molybdenum(VI) oxide (MoO$_3$) (#63) | r2SCAN+rVV10 | E$_f$: -2.0 eV/atom [observed: MoO3 (molybdite, Pnma): formation enthalpy = -745.2 kJ/mol (298 K)]
Y2MgSe4 (Fd-3m), Ca on Y's site, in the growth that favours it most | r2SCAN+rVV10 with HSE06 band edges (remark: further charges may be stable) | energy of defect formation with the Fermi level at the gap centre: 0.74 eV